V2ReS6 (vanadium rhenium sulfide) [Cm, no. 8], +1.5% strain along [010], no Poisson relaxation; HSE06+D3(BJ); electronic density of states near the Fermi level (within about 0.2 eV) 0.320 states/eV per atom
IrCoAl2 intermetallic [P4/mmm, no. 123], with the lattice vectors of IrCoGa2; TASK; electronic density of states near the Fermi level (within about 0.2 eV) 0.237 states/eV per atom; average electron speed at the Fermi level 5.908 10⁵ m/s; spin polarisation in the vicinity of the Fermi level 48.80 %; maximum local spin moment 0.583 Bohr magnetons
Cr7Ga3 intermetallic [C2/m, no. 12]; PBEsol (remark: doubtful); electronic density of states near the Fermi level (within about 0.2 eV) 0.541 states/eV per atom; spin polarisation in the vicinity of the Fermi level -12.96 %; arithmetic mean of the Voigt and Reuss shear moduli 81.09 GPa; Young's modulus (Voigt–Reuss–Hill average) 206.1 GPa; maximum local spin moment 1.833 Bohr magnetons; Poisson's ratio (Voigt–Reuss–Hill average) 0.271
PtCu6 [R-3], on the lattice of NiCu6; HISS; electronic density of states near the Fermi level (within about 0.2 eV) 0.215 states/eV per atom
face-centered cubic Pd, (111) in-plane biaxial strain of -1.5%; AM05; electronic density of states near the Fermi level (within about 0.2 eV) 2.134 states/eV per atom; average electron speed at the Fermi level 3.082 10⁵ m/s; ΔE vs. the undeformed cell 6.486 meV per atom; avg. in-plane stress (+ = tension) -5.197 GPa
CaAuGa6 intermetallic [P4/mmm, no. 123], at 15 GPa; vdW-DF3-opt2; electronic density of states near the Fermi level (within about 0.2 eV) 0.200 states/eV per atom
α-ThSi2-type LaSi2 [I41/amd]; HSE06; electronic density of states near the Fermi level (within about 0.2 eV) 0.443 states/eV per atom
RuPdSi (ruthenium palladium silicide) [P4/nmm, no. 129], with the lattice vectors of CoPdSi; TPSS; electronic density of states near the Fermi level (within about 0.2 eV) 0.920 states/eV per atom
AsTaTe [P4/nmm, no. 129], with the lattice vectors of TaAsSe; WC; electronic density of states near the Fermi level (within about 0.2 eV) 0.775 states/eV per atom
TiIrRhIn intermetallic [I-4m2, no. 119]; WC; electronic density of states near the Fermi level (within about 0.2 eV) 0.307 states/eV per atom; average electron speed at the Fermi level 6.103 10⁵ m/s
HfTiP (hafnium titanium phosphide) [P-62m, no. 189], under uniaxial strain of -1% in the [11-20] direction; PBEsol; electronic density of states near the Fermi level (within about 0.2 eV) 0.835 states/eV per atom; ΔE vs. the undeformed cell 1.263 meV per atom; uniaxial tensile stress (negative in compression) -2.506 GPa
NiAg2Cu2Al5 intermetallic [Cm, no. 8]; PBEsol; electronic density of states near the Fermi level (within about 0.2 eV) 0.239 states/eV per atom
Hf6CN2 [P-31m], -1.5% biaxial strain in the (10-10) plane, other dimensions held; r2SCAN; electronic density of states near the Fermi level (within about 0.2 eV) 0.776 states/eV per atom; ΔE vs. the undeformed cell 10.15 meV per atom; avg. in-plane stress (+ = tension) -7.053 GPa
Fe4IrNiGe2 (iron iridium nickel germanide) [P-4m2, no. 115]; HSE06; electronic density of states near the Fermi level (within about 0.2 eV) 0.282 states/eV per atom; spin polarisation in the vicinity of the Fermi level 23.35 %; maximum local spin moment 3.177 Bohr magnetons
Ca2Co3As4 (calcium cobalt arsenide) [P4mm, no. 99]; mBEEF; electronic density of states near the Fermi level (within about 0.2 eV) 0.442 states/eV per atom; spin polarisation in the vicinity of the Fermi level 1.09 %; maximum local spin moment 0.667 Bohr magnetons
TiSe3 (titanium selenide) [Cmcm, no. 63]; r2SCAN+D3(BJ); electronic density of states near the Fermi level (within about 0.2 eV) 0.064 states/eV per atom
Gd4PtHg2Ga [Pmmm], -2.25% uniaxial strain along [010], other dimensions held; r2SCAN; electronic density of states near the Fermi level (within about 0.2 eV) 0.726 states/eV per atom; spin polarisation in the vicinity of the Fermi level 21.59 %; maximum local spin moment 7.216 Bohr magnetons; ΔE vs. the undeformed cell 3.279 meV per atom; uniaxial tensile stress (negative in compression) -2.041 GPa
TaMoCr2C2 (tantalum molybdenum chromium carbide) [Pm, no. 6]; r2SCAN; electronic density of states near the Fermi level (within about 0.2 eV) 0.741 states/eV per atom; arithmetic mean of the Voigt and Reuss shear moduli 143.2 GPa; Young's modulus (Voigt–Reuss–Hill average) 368.0 GPa; Poisson's ratio (Voigt–Reuss–Hill average) 0.285; isotropic aggregate V_P 6.975 km/s; polycrystalline transverse sound velocity 3.823 km/s
As3MoPW [Cm, no. 8]; r2SCAN; electronic density of states near the Fermi level (within about 0.2 eV) 0.282 states/eV per atom
ZrWCoSi2 (zirconium tungsten cobalt silicide) [I-4m2, no. 119], (001) in-plane biaxial strain of -1.5%; rMS-RPBEl; electronic density of states near the Fermi level (within about 0.2 eV) 0.646 states/eV per atom; spin polarisation in the vicinity of the Fermi level -11.61 %; maximum local spin moment 1.288 Bohr magnetons
MgAu2Ga intermetallic [P63/mmc, no. 194]; HSE06; electronic density of states near the Fermi level (within about 0.2 eV) 0.184 states/eV per atom
NbCu7 intermetallic [Fm-3m, no. 225]; SCAN+rVV10; electronic density of states near the Fermi level (within about 0.2 eV) 0.423 states/eV per atom; spin polarisation in the vicinity of the Fermi level 37.22 %; maximum local spin moment 1.039 Bohr magnetons
Ta2RhPt intermetallic [Cmmm, no. 65]; HSE06; electronic density of states near the Fermi level (within about 0.2 eV) 0.490 states/eV per atom; average electron speed at the Fermi level 7.892 10⁵ m/s
MoMn3B4 [Pm]; MGGAC; electronic density of states near the Fermi level (within about 0.2 eV) 0.250 states/eV per atom; spin polarisation in the vicinity of the Fermi level 11.06 %; maximum local spin moment 2.808 Bohr magnetons